DFT results

* PdLi2O2(010) slab (space group Immm, #71), 5.7 Å thick: HSE06@PBE ionization potential 5.6 eV
* TlBiTe2, (11-20) film, about 11 Å thick, with Sc for the outermost Bi: PBEsol ionization potential 4.6 eV
* α-PbO2-type TiO2(010) slab, 8.4 Å thick: PBE ionization potential 7.1 eV [measured: TiO2 (phase not stated): ionisation energy 7.3 eV]
* rutile-type SiO2(110) slab, 11.9 Å thick: PBE+D3(BJ) ionization potential 8.1 eV [measured: SiO2 (amorphous): ionisation energy 9.4 eV]